DFT results

[PBEsol ΔSCF on r²SCAN+rVV10 geometries] hydroxylated (-111) surface of monoclinic ZrO2 with 4.5 bridging OH groups per nm², surface Zr atom (bonded to 6 O, and to Cl of the adsorbate; 1.5 Å below the adsorbate-free surface's top heavy atom; one of 2 alike) beside intact adsorbed TiCl4, at a coverage of 0.75/nm² (remark: its lab check passed, but had no case like this; a bond of the surface opens; less sure for a transition metal in a compound): core-level Zr 3d5/2 binding-energy shift (relative to the substrate's own line) = 0.14 eV